| crystal | system | theory | remark | result |
|---|---|---|---|---|
| a Si dangling bond (backed by two N and one O) with added H near the interface of Si2N2O on Si(001) | 3.5 Å into the amorphous Si2N2O from interface 1 | HSE06 | one site in one model | net spin moment, q = 0 0.00 Bohr magnetons |
| interstitial C near the interface of SiO2 on 4H-SiC(11-20) | 0.9 Å into the amorphous SiO2 from interface 1, bonded to 1 C + 2 Si at charge +2, bonded to 1 C + 2 Si at charge -2 | HSE06 | one site in one model; the defect moves or rebonds away from this site | net spin moment, q = -2 0.00 Bohr magnetons; shortest interatomic distance from the C atom to a bonded neighbor, C, charge state -2 1.587 angstrom; IAO partial charge on C (charge state -2) -0.96 e |
| missing O atom near the interface of amorphous HfO2 with amorphous In3GaZn2O8 | 0.1 Å into the amorphous HfO2 from interface 2, at a site bonded to 2 Hf + 1 Zn | HSE06 | one site in one model | net spin moment, q = 0 0.00 Bohr magnetons; minimum Zn-Hf distance across the vacancy (q = 0) 3.13 angstrom |
| an O vacancy near the interface of SiO2 on Si0.5Ge0.5(001) strained to Si | 4.5 Å into the amorphous SiO2 from interface 2, at a site bonded to 2 Si | HSE06 | one site in one model | net spin moment, q = +2 0.00 Bohr magnetons; R_min(Si-Si) across the vacancy (charge +2) 5.64 angstrom |